Relaxed structures from a DFT study of these cases:
- interstitial F in Hf (P63/mmc)
- a neutral Hf vacancy in Hf (P63/mmc)
- F trapped at a vacancy in Hf (P63/mmc)
- F migration by the interstitial mechanism in Hf (P63/mmc)

They can include metastable forms, forms that only their symmetry keeps from distorting, and reference structures, such as a clean host or a free molecule. Many lattices were held, and may come from another functional. Learned potentials proposed many of the starting structures, and made any amorphous part.

A supercell (1 F and 96 Hf atoms), relaxed in r2SCAN:
97
Lattice="12.7731 0 0 -6.3866 11.0618 0 0 0 15.106" pbc="T T T"
Hf 3.193 1.915 1.192
Hf 1.601 4.618 1.248
Hf 4.782 4.618 1.25
Hf 0.007 7.376 1.249
Hf 6.375 7.377 1.25
Hf -4.851 10.105 1.192
Hf -1.538 10.107 1.192
Hf 1.599 10.133 1.249
Hf 4.784 10.133 1.248
Hf -0.006 1.847 1.253
Hf 6.388 1.847 1.252
Hf 9.577 1.845 1.257
Hf -1.599 4.611 1.257
Hf 7.979 4.612 1.257
Hf -3.195 7.372 1.252
Hf 3.191 7.376 1.256
F 3.192 0.001 2.516
Hf 7.988 0.93 3.788
Hf 11.174 0.929 3.788
Hf 1.538 0.956 3.844
Hf 4.851 0.957 3.843
Hf -0.008 3.687 3.788
Hf 3.195 3.69 3.784
Hf 6.398 3.685 3.786
Hf 9.582 3.686 3.78
Hf -1.601 6.445 3.788
Hf 7.991 6.444 3.786
Hf 1.599 6.452 3.779
Hf 4.794 6.45 3.779
Hf -3.193 9.148 3.843
Hf 0.005 9.216 3.783
Hf 3.196 9.217 3.779
Hf 6.385 9.216 3.784
Hf 9.577 1.844 6.302
Hf -0.02 1.856 6.311
Hf 3.19 1.856 6.281
Hf 6.403 1.855 6.312
Hf -1.598 4.612 6.302
Hf 1.594 4.611 6.295
Hf 4.789 4.61 6.293
Hf 7.979 4.612 6.3
Hf -3.195 7.355 6.313
Hf -0.002 7.376 6.294
Hf 3.192 7.376 6.293
Hf 6.386 7.376 6.293
Hf -4.802 10.138 6.281
Hf -1.59 10.137 6.281
Hf 1.595 10.141 6.294
Hf 4.787 10.142 6.295
Hf 1.601 0.92 8.824
Hf 4.788 0.919 8.824
Hf 7.989 0.919 8.821
Hf 11.175 0.921 8.82
Hf 0.001 3.689 8.82
Hf 3.195 3.683 8.815
Hf 6.389 3.69 8.821
Hf 9.58 3.688 8.81
Hf 7.982 6.45 8.821
Hf -1.591 6.45 8.821
Hf 1.601 6.454 8.812
Hf 4.789 6.454 8.811
Hf -3.192 9.222 8.824
Hf -0.002 9.22 8.813
Hf 3.194 9.214 8.812
Hf 6.392 9.219 8.815
Hf 0.002 1.843 11.328
Hf 3.191 1.841 11.317
Hf 6.38 1.843 11.327
Hf 9.578 1.849 11.33
Hf -1.602 4.609 11.33
Hf 1.591 4.613 11.32
Hf 4.791 4.613 11.32
Hf 7.983 4.609 11.331
Hf -3.196 7.381 11.327
Hf -0.001 7.373 11.322
Hf 3.193 7.375 11.332
Hf 6.384 7.373 11.32
Hf -4.789 10.144 11.318
Hf -1.601 10.143 11.317
Hf 1.597 10.142 11.322
Hf 4.784 10.144 11.32
Hf 7.985 0.921 13.847
Hf 11.178 0.921 13.848
Hf 0.002 3.687 13.848
Hf 3.194 3.708 13.829
Hf 6.387 3.687 13.848
Hf 9.581 3.687 13.85
Hf -1.595 6.452 13.847
Hf 1.598 6.451 13.84
Hf 4.793 6.451 13.842
Hf 7.984 6.453 13.849
Hf 0.02 9.207 13.83
Hf 3.195 9.219 13.84
Hf 6.37 9.208 13.829
Hf 1.59 0.926 13.861
Hf 4.801 0.925 13.86
Hf -3.191 9.207 13.86

A supercell (1 F and 95 Hf atoms), relaxed in r2SCAN:
96
Lattice="12.7731 0 0 -6.3866 11.0618 0 0 0 15.106" pbc="T T T"
Hf 6.385 1.848 1.257
Hf 3.223 1.88 1.263
Hf 9.546 1.882 1.263
Hf -1.724 4.638 1.256
Hf 1.717 4.638 1.256
Hf 4.815 4.612 1.256
Hf 7.949 4.614 1.256
Hf -0.003 7.343 1.26
Hf -3.211 7.406 1.255
Hf 3.203 7.408 1.256
Hf 6.383 7.419 1.257
Hf -4.826 10.157 1.258
Hf -1.609 10.153 1.258
Hf 1.608 10.154 1.259
Hf 4.827 10.157 1.259
F -0.002 3.429 1.447
Hf 1.612 0.901 3.772
Hf 4.798 0.919 3.778
Hf 7.98 0.921 3.779
Hf 11.164 0.902 3.771
Hf 0 3.663 3.751
Hf 3.197 3.686 3.793
Hf 6.387 3.685 3.786
Hf 9.575 3.686 3.794
Hf -1.597 6.435 3.77
Hf 1.6 6.435 3.768
Hf 4.797 6.449 3.763
Hf 7.978 6.45 3.764
Hf -3.201 9.219 3.773
Hf 0.004 9.204 3.759
Hf 3.209 9.22 3.773
Hf 6.388 9.233 3.79
Hf -0.002 1.833 6.215
Hf 3.191 1.833 6.296
Hf 6.384 1.846 6.295
Hf 9.578 1.833 6.296
Hf -1.58 4.597 6.288
Hf 1.573 4.597 6.288
Hf 4.786 4.616 6.294
Hf 7.979 4.617 6.295
Hf -3.199 7.37 6.287
Hf -0.003 7.384 6.291
Hf 3.192 7.371 6.287
Hf 6.383 7.375 6.288
Hf -4.787 10.145 6.298
Hf -1.59 10.134 6.285
Hf 1.586 10.134 6.285
Hf 4.783 10.146 6.299
Hf 1.583 0.931 8.81
Hf 4.788 0.913 8.813
Hf 7.989 0.914 8.812
Hf 11.192 0.932 8.81
Hf 0 3.664 8.793
Hf 3.2 3.688 8.809
Hf 6.386 3.687 8.809
Hf 9.573 3.688 8.809
Hf -1.592 6.449 8.807
Hf 1.594 6.449 8.807
Hf 4.79 6.455 8.81
Hf 7.984 6.456 8.811
Hf -3.185 9.218 8.81
Hf 0.002 9.217 8.812
Hf 3.189 9.218 8.81
Hf 6.387 9.213 8.813
Hf 3.185 1.838 11.332
Hf 6.384 1.849 11.328
Hf 9.583 1.837 11.332
Hf -1.588 4.607 11.324
Hf 1.582 4.606 11.324
Hf 4.787 4.617 11.326
Hf 7.977 4.618 11.326
Hf -3.2 7.376 11.331
Hf -0.003 7.382 11.335
Hf 3.192 7.377 11.331
Hf 6.383 7.379 11.334
Hf -1.59 10.135 11.337
Hf 1.585 10.136 11.337
Hf -4.787 10.152 11.326
Hf 4.782 10.153 11.326
Hf -0.003 1.833 11.396
Hf 4.793 0.924 13.846
Hf 7.984 0.925 13.846
Hf 0 3.7 13.773
Hf 3.192 3.691 13.831
Hf 6.387 3.688 13.835
Hf 9.581 3.692 13.829
Hf -1.603 6.441 13.846
Hf 1.606 6.441 13.847
Hf -3.201 9.228 13.848
Hf 3.209 9.228 13.849
Hf 6.388 9.24 13.833
Hf 1.601 0.921 13.862
Hf 11.175 0.921 13.863
Hf 4.795 6.453 13.855
Hf 7.979 6.453 13.854
Hf 0.003 9.208 13.864

A supercell (1 F and 95 Hf atoms), relaxed in r2SCAN:
96
Lattice="12.7731 0 0 -6.3866 11.0618 0 0 0 15.106" pbc="T T T"
F 1.536 2.727 0.009
Hf 3.23 1.837 1.319
Hf 6.388 1.84 1.274
Hf 9.597 1.891 1.256
Hf -1.644 4.609 1.28
Hf 1.609 4.641 1.318
Hf 4.771 4.601 1.271
Hf 7.98 4.604 1.263
Hf -3.193 7.375 1.262
Hf 0.008 7.37 1.277
Hf 3.187 7.379 1.274
Hf 6.378 7.38 1.262
Hf -4.812 10.101 1.282
Hf -1.595 10.148 1.276
Hf 4.84 10.134 1.255
Hf 1.621 10.154 1.262
Hf 1.607 0.914 3.743
Hf 11.195 0.929 3.737
Hf 0.002 3.695 3.743
Hf 4.808 0.915 3.794
Hf 8.007 0.928 3.775
Hf 3.184 3.68 3.783
Hf 6.389 3.692 3.778
Hf 9.589 3.689 3.796
Hf 4.798 6.448 3.777
Hf -1.59 6.456 3.781
Hf 1.603 6.463 3.794
Hf 7.985 6.452 3.771
Hf -3.18 9.215 3.781
Hf 0.018 9.223 3.773
Hf 3.215 9.23 3.774
Hf 6.394 9.223 3.794
Hf 0 1.846 6.206
Hf 3.184 1.838 6.308
Hf 6.395 1.847 6.298
Hf 9.596 1.836 6.292
Hf -1.581 4.609 6.298
Hf 1.585 4.605 6.307
Hf 4.782 4.606 6.296
Hf 7.981 4.614 6.293
Hf -3.197 7.372 6.295
Hf -0.002 7.387 6.302
Hf 3.199 7.382 6.299
Hf 6.387 7.375 6.292
Hf -1.585 10.135 6.301
Hf 1.595 10.139 6.289
Hf -4.782 10.155 6.3
Hf 4.79 10.161 6.292
Hf 1.583 0.93 8.807
Hf 4.785 0.921 8.816
Hf 7.986 0.914 8.812
Hf 11.197 0.931 8.805
Hf 0.002 3.667 8.806
Hf 3.193 3.684 8.813
Hf 6.391 3.682 8.806
Hf 9.573 3.691 8.807
Hf 1.597 6.445 8.816
Hf -1.59 6.454 8.811
Hf 4.79 6.455 8.806
Hf 7.983 6.452 8.813
Hf -3.184 9.219 8.809
Hf 0.008 9.219 8.817
Hf 3.191 9.22 8.813
Hf 6.388 9.209 8.806
Hf 6.382 1.843 11.338
Hf 9.575 1.838 11.323
Hf -1.604 4.61 11.325
Hf 4.794 4.613 11.322
Hf 7.975 4.61 11.328
Hf -3.201 7.371 11.331
Hf -0.003 7.383 11.339
Hf 3.188 7.374 11.339
Hf 6.381 7.373 11.329
Hf -4.793 10.134 11.325
Hf -1.591 10.135 11.34
Hf 1.591 10.139 11.344
Hf 4.783 10.143 11.323
Hf -0.008 1.843 11.405
Hf 3.181 1.827 11.36
Hf 1.573 4.609 11.359
Hf 1.572 0.85 13.844
Hf 11.151 0.906 13.842
Hf -0.072 3.698 13.844
Hf 3.232 3.708 13.802
Hf 6.376 3.697 13.839
Hf 9.577 3.688 13.83
Hf -1.601 6.445 13.844
Hf 4.796 6.434 13.841
Hf 7.979 6.447 13.849
Hf -3.199 9.213 13.843
Hf 6.39 9.215 13.832
Hf 4.785 0.918 13.852
Hf 7.985 0.926 13.856
Hf 1.593 6.442 13.853
Hf 0.005 9.215 13.863
Hf 3.203 9.211 13.856
